First-principles data

Task: estimate the r²SCAN result for ordered In0.5Al1.5Te3 [P3_1, #144].
Answer: ρ_calc 4.71 g/cm³, energy above the lowest-energy combination of other phases 12 meV atom⁻¹ and energy of cohesion 3.20 eV atom⁻¹

Task: estimate the r²SCAN result for TaMnRu2 [Fm-3m, #225].
Answer: cell volume per atom 14.8 Å^3/atom

Q: What does HSE06 give for CsAg5Te3 [P4_2/mnm, #136]?
A: The calculated VBM–CBM gap is 0.73 eV.

Q: What does r²SCAN give for LaNb4S8 [P6_3/mmc, #194]?
A: The heat of formation is -1.57 eV atom⁻¹.

Q: What does r2SCAN+rVV10 give for NiRhAl2 [Fm-3m]?
A: The ρ_calc is 7.14 g/cm³, the energy above the lowest-energy combination of other phases is 61 meV atom⁻¹, the energy of cohesion is 5.41 eV atom⁻¹ and the electronic DOS g(EF) is 0.60 per eV per atom.

Task: estimate the DD-RSH-CAM with spin-orbit coupling result for GeOsSe [Pmn2_1, #31].
Answer: calculated VBM–CBM gap 0.64 eV

Task: estimate the r2SCAN+rVV10 result for Lu2Y2C3 [C2, #5].
Answer: cell volume per atom 16.4 Å^3/atom

Q: What does r²SCAN give for a Fe3Al2Si4(150) slab [Cmcm, #63] (spin-restricted)?
A: The vacuum work function is 4.76 eV.